Computed values

compound & method & remark & result \\
\hline
surface step CH$_{3}$CH$_{2}$OH* + F* → CH$_{3}$CH$_{2}$O* + HF* on the (111) face of rhodium & harmonic transition-state theory on RPBE//rev-vdW-DF2 & a lower minimum lies just before the saddle & log10 of the site-normalized forward rate constant in s⁻¹ at unit coverages, 200 °C 13.0; log10 of the site-normalized forward rate constant in s⁻¹ at unit coverages, 300 °C 13.1; log10 of the site-normalized forward rate constant in s⁻¹ at unit coverages, 400 °C 13.1 \\
MoO$_{2}$Cl* dissociation to MoO$_{2}$* + Cl* at the (110) surface of molybdenum & harmonic transition-state theory on r2SCAN+rVV10//rev-vdW-DF2 & the same calculation in rev-vdW-DF2 missed its lab check on barriers; the saddle is mainly another motion than the bond's breaking & log10 k$_{f}$(200 °C) in s⁻¹ 9.7; log10 k$_{f}$(300 °C) in s⁻¹ 10.2; log10 k$_{f}$(400 °C) in s⁻¹ 10.5; log10 of the site-normalized backward rate constant in s⁻¹ at unit coverages, 300 °C 6.4 \\
the reaction NH3* + O* → NH2* + OH* on Ru(10-11) & harmonic transition-state theory on r2SCAN+rVV10//rev-vdW-DF2 & the same calculation in rev-vdW-DF2 missed its lab check on barriers & log10 of the site-normalized forward rate constant in s⁻¹ at unit coverages, 200 °C 2.6; log10 of the site-normalized forward rate constant in s⁻¹ at unit coverages, 300 °C 4.2; log10 of the site-normalized forward rate constant in s⁻¹ at unit coverages, 400 °C 5.3; log10 of the site-normalized backward rate constant in s⁻¹ at unit coverages, 300 °C 5.4 \\
reaction cyclo[C(CF3)CHC(CF3)OSiO]* → SiOC(CF3)(CHC(CF3)(O))* on Ir(211) & harmonic transition-state theory on r2SCAN+rVV10//rev-vdW-DF2 & the same calculation in rev-vdW-DF2 missed its lab check on barriers & log10 k$_{f}$(200 °C) in s⁻¹ 6.4; log10 k$_{f}$(300 °C) in s⁻¹ 7.5; log10 k$_{f}$(400 °C) in s⁻¹ 8.2; log10 k$_{b}$(300 °C) in s⁻¹, backward reaction 7.0 \\